Computed values

A boron-on-zirconium substitution in ZrO2 (space group Pca21, No. 29) was studied in HSE06 (remark: the carriers may be the host's own; a charge may not be stable; the host's gap may be too narrow; not checked against measurements), where its trap level Et − Ev (3+/2+) equals 0.64 eV and its trap depth Ec − Et (3+/2+) equals 4.89 eV.

Within r2SCAN, cleavage through a sheet of Be on Al sites in the (10-10) plane of AlN (space group P63mc, No. 186) (wurtzite-type, 1 Be per 4 planar primitive cells (1.62 at./nm²), electrically neutral cell, fracture through the 1.79 Å gap between atomic planes, Al and N in the outermost layer of each face) is found to have an energy per unit area to pull the two halves far apart without relaxation of 5.768 J/m^2.

the gas-phase dissociative ionization e⁻ + Si(iPr)Cl2 → Si(iPr)Cl + Cl⁺ + 2 e⁻ was studied in r²SCAN-D4//ωB97X-D3(BJ) (remark: not checked against measurements), where its thermodynamic threshold energy at 0 K equals 16.77 eV.

Within optB88-vdW//rev-vdW-DF2, decomposition of adsorbed Ir(PF3)3 to adsorbed Ir(PF3)2 and adsorbed PF3 on the Ir(111) surface (remark: the same calculation in rev-vdW-DF2 missed its lab check; no saddle, as the path falls straight to the products) is found to have a top of the proposed energy profile, referenced to the adsorbed reactant of 0.11 eV.

B on Si's site next to Ga on Si's site in α-quartz SiO2 (space group P3221) (charge -1, spin 1/2, about C1 symmetry, nucleus: Ga with 4 O at 1.78 to 1.91 Å, part of the defect, 1.91 Å from the atom with the most spin) was studied in PBEsol on HSE06 geometries, where its nuclear quadrupole coupling constant (NQCC) of gallium-69 equals 24.8 MHz and its local spin population from Voronoi analysis equals -0.003 electrons.

Within r²SCAN+rVV10, the removal of one surface atom as SiBr4(g) on initially bare Si0.5Ge0.5(100), with buckled dimers (p(2×2)), after adsorbing 8.2 Br per nm² (A = 1.23 nm² per surface cell) (remark: not checked against measurements; a rebuilt layer, which a real surface needn't reach; an upper bound; one random arrangement of the alloy) is found to have an energy required for removal at the least strongly held site found, any ligands being taken from the surface of 2.06 eV.

Al-doped rutile TiO2 with 1 Al replacing Ti and 1 interstitial H per 8 formula units (film orientation: (101), in-plane lattice: clamped to MoO2, space group: P1, configuration: lowest in energy found, axes: ideal rutile cell) was studied in r²SCAN+rVV10 (remark: not checked against measurements; for one orientation of the dopants; the cell is polar, so this may be a frozen ferroelectric's response; undoped rutile TiO2 comes out much too soft; includes local shifts around the defects), where its polarization estimated from nominal ionic charges equals 22.6 μC cm⁻².

Within PBEsol, Re on Ti's site in rock-salt TiC (space group Fm-3m) (remark: not checked against measurements) is found to have a one third of the trace of the isotropic elastic dipole tensor, Tr(P)/3 (positive if the defect expands the lattice) of -2.1 eV.

An O atom (bonded to 2 Ga and 1 Zn; 2.92 Å from the defect) at interstitial H (charge -1; as a hydroxyl; nearest metals Ga at 2.4 Å, Zn at 2.6 Å, In at 2.6 Å, Ga at 3.0 Å and Ga at 3.1 Å) in low-density a-InGaZnO4 (ρ = 4.75 g/cm³) was studied in HSE06 on r²SCAN geometries (remark: such values missed their lab check; a learned potential made the glass; metals trap two of the electrons, and in HSE06 such forms are almost never as stable as charge +1; includes a lasting rearrangement of the glass), where its NQCC C_Q for ¹⁷O equals 3.96 MHz.

Within r2SCAN, the perfect screw dislocation in Ge (space group Fd-3m, No. 227) (Burgers vector 1/2⟨110⟩, line along ⟨110⟩, core structure: shuffle set, in the middle of a six-membered ring, dipole array with cores 19 Å apart) (remark: this method missed its lab check; the cell has little or no gap, so it may not be converged; the lowest core is split in two, so its energy depends on the cell) is found to have an E_core − E_core(lowest structure in r2SCAN) of 0.200 eV/Å.

Within transition-state theory on HSE06-D3(BJ)//r²SCAN+rVV10, the etch step (*Si)3Si• + NF3(g) → (*Si)3SiF + NF2(g) (the dangling bond taking F from NF3) on Si(111) whose top-layer Si atoms each carry one F (A = 1.15 nm² per surface cell) (remark: this method missed its lab check on barriers; semilocal DFT tends to lower or remove radicals' barriers) is found to have a log10(rate/s⁻¹) per free site, from the gas at 1 Torr and 25 °C of -0.5, a log10(rate/s⁻¹) per free site, from the gas at 1 Torr and 250 °C of 1.0, a log10(rate/s⁻¹) per free site, from the gas at 1 Torr and 600 °C of 2.0 and a log10 of the unimolecular rate constant in s⁻¹ at 25 °C, adsorbed state to transition state of 8.3.

Si substituting for Hf paired with an O vacancy at the 180° domain wall on (010) in polar orthorhombic (Pca2₁) HfO2 (opposite sign of tetragonal distortion in the two domains, no polar-layer offset, local Pbca structure, defect of charge 0 at fractional coordinates (0, 0, 0) and (0.25, -0.25, -0.25) of the paraelectric parent, 3-coordinated oxygen site, wall area 53 Å² per defect, oxygen crosses the cation plane as the wall moves) was studied in r²SCAN+rVV10 (remark: not checked against measurements; the defect partly reverses its neighbours; a lower path may be missing), where its barrier to the wall stepping through the defect in the more favorable direction equals 0.400 eV, its barrier to the wall stepping through the defect in the less favourable direction equals 0.916 eV, its Ea for domain-wall motion past the defect (overall, easy direction) equals 1.474 eV and its overall activation energy for the domain wall to cross the defect, harder direction equals 1.503 eV.